Cu2NiSi (space group I-4m2) | PBEsol | softest optical mode frequency at q = 0 (negative if unstable): 145.3 cm-1
IrSrGe2 (space group R-3m) | r2SCAN | softest optical mode frequency at q = 0 (negative if unstable): 49.70 cm-1
RuHf2N (space group Immm) | HSE06 | softest optical mode frequency at q = 0 (negative if unstable): 39.93 cm-1
palladium diselenide (PdSe2) (space group P21/c), +2% (001) biaxial strain | rVV10 | softest optical mode frequency at q = 0 (negative if unstable): 60.09 cm-1
zinc metatitanate (ZnTiO3) (space group Cmc21) | rigid-ion Morse (force field) (remark: doubtful: it relaxed to a cell whose proportions differ from the given one's by over 8%) | softest optical mode frequency at q = 0 (negative if unstable): 65.07 cm-1
SnCdPbS3 (space group P3m1), +0.75% (0001) biaxial strain | HSE06 | softest optical mode frequency at q = 0 (negative if unstable): 23.10 cm-1
FePt2Cu (space group P4/mmm) | PET-OMat-S (machine-learned potential) | softest optical mode frequency at q = 0 (negative if unstable): 76.51 cm-1
beta-Al2TiO5 (space group Cmcm), +2.4% uniaxial strain along [010], other dimensions held | r2SCAN | softest optical mode frequency at q = 0 (negative if unstable): 150.7 cm-1 | average high-frequency dielectric constant: 3.867 | n∞ (orientational average): 1.966 [observed: unstrained Al2TiO5 (Cmcm): refractive index = 2.06 (at 589 nm, greatest principal value)]
PbSn2SSeTe (space group I4mm) | PET-MAD-S 1.6 (machine-learned potential) | softest optical mode frequency at q = 0 (negative if unstable): -73.60 cm-1
Co3Ni2Pt (space group P4/mmm) | MACE-MPA-0 (machine-learned potential) | softest optical mode frequency at q = 0 (negative if unstable): 82.65 cm-1
GaPtZr (space group P63/mmc), +1.5% strain along [11-20], no Poisson relaxation | HSE06 | softest optical mode frequency at q = 0 (negative if unstable): 45.83 cm-1
Al2GaInN4 (space group I-4), +1.5% (001) biaxial strain | PBEsol | softest optical mode frequency at q = 0 (negative if unstable): 177.3 cm-1
RbMgZnBO3Br2 (space group R3) | r2SCAN | softest optical mode frequency at q = 0 (negative if unstable): 32.65 cm-1 | average high-frequency dielectric constant: 2.413 | n∞ (orientational average): 1.553 | optical anisotropy Δn (ne − no): 0.017
germanium monotelluride (GeTe) (space group Cmcm) | r2SCAN+D3(BJ) | softest optical mode frequency at q = 0 (negative if unstable): 21.28 cm-1
RuNbP (space group F-43m) | PET-OMat-S+D3(BJ) (machine-learned potential) | softest optical mode frequency at q = 0 (negative if unstable): 259.6 cm-1
AuLaAs (space group P63/mmc), using the LaPdAs cell parameters | HSE06 (remark: doubtful) | softest optical mode frequency at q = 0 (negative if unstable): 41.16 cm-1